Simulation summary

TlAg(NO2)2 (P1); r2SCAN; magnetic moment 0.0 μB/atom